Calculated properties

| Formula | System | Method | Remark | Energy of molecular adsorption, with negative values meaning bound [eV] |
|---|---|---|---|---|
| SiOCH, modeled as methylated amorphous SiO2 with 2.8 Si-CH3 and 1.4 OH per nm² | dichlorobis(cyclopentadienyl)hafnium adsorbed, 1.45 nm² surface unit cell | rev-vdW-DF2//r2SCAN+rVV10 | not checked against measurements; one patch of a glass that a learned potential made; the slab may have a lower form | -0.81 |
| β-Si3N4(0001) with 6.0 OH/nm² and 6.0 NH/nm² | tricarbonyl(trimethylenemethane)ruthenium adsorbed on a full inhibitor layer of (dimethylamino)trimethylsilane (bound by SiMe3(NMe2) + H* → SiC3H9* + C2H7N; 2.0 per nm²), 1.50 nm² surface unit cell | HSE06-D3(BJ)//r2SCAN+rVV10 | not checked against measurements; the slab has a lower form | -0.47 |
| bare TiN(100) surface | (2,4-dimethylpentadienyl)(ethylcyclopentadienyl)ruthenium adsorbed on a full inhibitor layer of butylphosphonic acid (bound by BuPO3H2 → PC4H10O3* + ½ H2; 5.6 per nm²), 1.78 nm² surface unit cell | r2SCAN+rVV10 | not checked against measurements; its electronic state is in doubt | -0.47 |
| bare Ru(0001) | tricarbonyl(1,3-cyclohexadiene)ruthenium adsorbed on a full inhibitor layer of (dimethylamino)trimethylsilane (bound by SiMe3(NMe2) → SiC5H14N* + ½ H2; 1.9 per nm²), less one molecule per cell,, 1.57 nm² cell | r2SCAN+rVV10 | not checked against measurements; the inhibitors move aside, over an unknown barrier | -4.02 |
| a-HfO2 with a surface OH coverage of 6.7 per nm² | (cyclopentadienyl)tris(dimethylamido)hafnium adsorbed on a full inhibitor layer of acetic acid (bound by AcOH + OH* → C2H3O2* + H2O; 6.7 per nm²), 1.19 nm² surface unit cell | rev-vdW-DF2//r2SCAN+rVV10 | not checked against measurements; one patch of a glass that a learned potential made | -0.80 |
| Mo (110), bare | MoCl5 adsorbed on a full inhibitor layer of butanal (bound by butanal → C4H7O* + ½ H2; 5.9 per nm²), less one molecule per cell,, 1.54 nm² surface unit cell | optB88-vdW//r2SCAN+rVV10 | not checked against measurements; the adsorbed precursor is ionized, so this holds only at about one per cell | -1.67 |
| W (110), bare | H2O adsorbed on a full inhibitor layer of trimethoxy(propyl)silane (bound by Si(nPr)(OMe)3 → SiC5H13O2* + CH2O* + ½ H2; 2.0 per nm²), 1.48 nm² surface unit cell | RPBE//r2SCAN+rVV10 | r2SCAN+rVV10 missed its lab check on layers' densities and losses; the reference surface relaxed to a lower form | 0.23 |
| Si(100)-(2×1) with two Cl per dimer, one on each dimer atom | SiH3Cl adsorbed, 1.18 nm² surface unit cell | optB88-vdW//r2SCAN+rVV10 | not checked against measurements | -0.27 |
| hydroxylated m-ZrO2(-111), bridging OH coverage 4.5 nm⁻² | tricarbonyl(trimethylenemethane)ruthenium adsorbed on a full inhibitor layer of butanethiol (bound by BuSH + OH* → C4H9S* + H2O; 3.0 per nm²), 1.33 nm² surface unit cell | rev-vdW-DF2//r2SCAN+rVV10 | not checked against measurements; includes a rearrangement of the surface | -0.63 |
| Cu (111), bare | bis(cyclopentadienyl)ruthenium adsorbed on a full inhibitor layer of acetylacetone (enol) (bound by Hacac → C5H7O2* + ½ H2; 2.7 per nm²), 1.48 nm² surface unit cell | rev-vdW-DF2//r2SCAN+rVV10 | not checked against measurements; the inhibitors move aside, over an unknown barrier | -0.37 |
| a-Al2O3 with a surface OH coverage of 7.2 per nm² | MoCl5 adsorbed on a full inhibitor layer of ethanol (bound by EtOH + OH* → C2H5O* + H2O; 5.4 per nm²), 1.11 nm² surface unit cell | r2SCAN+rVV10 | not checked against measurements; one patch of a glass that a learned potential made; the slab has a lower form | -1.02 |
| a-Ta2O5 with a surface OH coverage of 4.7 per nm² | bis(ethylcyclopentadienyl)ruthenium adsorbed on a full inhibitor layer of butylphosphonic acid (bound by BuPO3H2 + OH* → PC4H10O3* + H2O; 4.7 per nm²), 1.27 nm² surface unit cell | HSE06-D3(BJ)//r2SCAN+rVV10 | not checked against measurements; one patch of a glass that a learned potential made; the slab has a lower form | -0.69 |